Computed values

At the r2SCAN+rVV10 with HSE06 band edges level, interstitial S in Cd3Se2S [Cc] shows a number of unpaired spins in charge state +1 of 1 and a number of unpaired spins in charge state 0 of 0.00.

At the r2SCAN+U level, the (010) manganese metavanadate surface [C2/c] (outermost layer 2 O, subsurface MnV₂) shows a perpendicular relaxation of the outermost oxygen atoms away from the slab's central plane of 0.04 Å.

At the r2SCAN level, the (311) Sc₂Ir₅SiB₂ surface [P4/mbm] (outermost layer a half-occupied layer of Ir, subsurface B) shows a surface energy σ of 2.02 J m⁻².

At the r2SCAN+rVV10 level, a random solid solution of CdS₀.₂₅Te₀.₇₅ [P6₃mc] shows an average volume per atom of 31.9 Å³ per atom.

At the r2SCAN+rVV10 level, a neutral Tl monovacancy in TlNbOBr₄ [C2] (Tl-rich) shows an E_form of 2.56 eV.

According to HSE06, a random alloy of Sr0.1Ba0.9WO4 [I41/a] has a theoretical bandgap of 6.31 eV.

According to HSE06, a Sn substitutional on Bi in ordered Bi₂Se₁.₅S₁.₅ [Pmc2₁] (site 2a at 0 0.09 0) (remark: further charges may be stable) has an ε(+/−) − E_v of 0.67 eV and an E_c − ε(+/−) of 1.01 eV.

At the HSE06 level, a F substitutional on O in anatase titanium dioxide shows an E_c − ε(+/0) of 0.00 eV.

At the r2SCAN level, a dilute Zr solute in MoP [P-6m2] (remark: it replaces Mo; with a chemical potential of -1.16 eV for the replaced atom) shows an E_sol relative to the pure solute element of -1.94 eV.

At the r2SCAN level, the (100) cesium strontium fluoride surface [Pm3̄m] (outermost layer a half-occupied layer of CsF, subsurface SrF₂, from the bulk band edges) shows an ionization potential (IP) of 7.15 eV.

According to HSE06, a Si substitutional on Sb in lithium orthoantimonate [P2/c] (remark: further charges may be stable) has an ε(+/−) − E_v of 1.62 eV and an E_c − ε(+/−) of 3.53 eV.

At the r2SCAN with HSE06 band edges level, Mg on Ga's site in GaF3 [R-3c] (remark: further charges may be stable) shows an ε(0/−) − E_v of 3.03 eV and an E_c − ε(0/−) of 4.72 eV.

At the r2SCAN level, Ca migration by the interstitial mechanism in LaAlO3 [R-3c] (rhombohedral, charge +2) shows a migration barrier along [1 2 1̄] of 1.27 eV and an upper bound to the energy barrier for migration in three dimensions of 1.32 eV.

According to r2SCAN, the (001) Fe₂Rh₄ZnGa surface [P4/mmm] (outermost layer 2 Rh, subsurface FeGa) has a work function of 4.32 eV.

At the r2SCAN+rVV10 with HSE06 band edges level, a Sn substitutional on Bi in Bi₂Se₂S [R3m] (site 3a at 0 0 0.2) (remark: further charges may be stable) shows a PL band width W(300 K) for hole capture by the -1 state of 0.31 eV.

At the HSE06 level, the (112) Ag₂HgGeS₄ surface [I4̄2m] (outermost layer 3 S, subsurface Ag₂HgGe, from the bulk band edges) shows an EA of 5.28 eV.

At the HSE06 level, the Ba-In pair (Ba_Hf–In_Hf) in monoclinic hafnium oxide [P2₁/c] (remark: the host may rearrange around Ba_Hf–In_Hf(0); the host may rearrange around Ba_Hf(+1); a lower state of Ba_Hf(+1) may be missing) shows an association energy for Ba_Hf[+] + In_Hf[−] → (Ba_Hf–In_Hf)[0] (isolated defects minus complex) of 1.02 eV.

At the r2SCAN+rVV10 with HSE06 band edges level, a Ti substitutional on Nb in AgCu₂NbSe₄ [P4̄2m] (in the growth that favours it most) shows a formation energy with the Fermi level at midgap of 0.14 eV.

At the r2SCAN level, the (111) surface of Be3N2 [Ia-3] (ending in 3 Be over 3 Be and 6 Be) shows an energy separation of unfilled surface states below the conduction-band bottom of 0.37 eV and a scalar surface stress ½ Tr f (positive if tensile) of 1.8 N/m.

According to r2SCAN+U, the (100) Ni₂Te₃O₈ surface [C2/c] (outermost layer a half-occupied layer of O, subsurface a half-occupied layer of Te, a half-occupied layer of O and O) has a perpendicular relaxation of the outermost oxygen atoms away from the slab's central plane of -0.57 Å.

According to r2SCAN, the (10-10) surface of SrPd3Al2 [P6/mmm] (ending in half a plane of SrPd over Al) has a scalar surface stress ½ Tr f (positive if tensile) of 1.9 N/m.

According to r2SCAN with HSE06 band edges, the H interstitial in beta-aluminum fluoride (in the growth that favours it most) has a formation energy with the Fermi level at midgap of 2.08 eV.

According to r2SCAN, the (111) Mn₂₃C₆ surface [Fm3̄m] (outermost layer 3 Mn, subsurface 3 Mn and 2 C) has a work function of 4.07 eV.

At the r2SCAN+rVV10 with HSE06 band edges level, an O substitutional on As in BaSr₂As₂ [P3̄m1] shows an ε(+/0) − E_v of 1.50 eV and an E_c − ε(+/0) of 0.52 eV.